First-principles data

rev-vdW-DF2 predicts that solid In2(C5H9O2)2(C4H9)4 (C5H9O2 has SMILES [O-]CC1CCCO1, C4H9 has SMILES [CH2-]C(C)C) (hypothetical molecular solid isotypic with the aluminum analogue, P-1, Z(primitive) = 1) has a mean In-O bond length of 2.349 Å, a mean In-C bond length of 2.185 Å, a shortest intermolecular H-H contact of 2.12 Å, a shortest intermolecular C-H contact of 2.92 Å and a shortest intermolecular O-H contact of 2.80 Å.